DFT results

PET-OMAD-S (machine-learned potential) run on Hg3 Te4 Zn1 (space group P-4m2), -1.2% biaxial strain in the (001) plane finished: energy relative to the unstrained cell = 1.209 meV/atom, mean in-plane stress, positive in tension = -0.477 GPa
PBEsol run on L12 NbZn3 (space group Pm-3m) finished: density of states within about 0.2 eV of the Fermi level = 0.340 states/eV per atom, mean Fermi velocity = 5.559 10⁵ m/s, shear modulus (Hill average) = 82.14 GPa, Young's modulus (Hill average) = 206.3 GPa, elastic constant C11 = 220.2 GPa, elastic constant C12 = 101.0 GPa
PW91 run on Cs2NaInF6 (space group Fm-3m) finished: bulk modulus = 38 GPa
PBEsol run on Ba2 Cd1 Hg1 Te4 (space group Pmn21) finished: electron effective mass = 0.18 m_e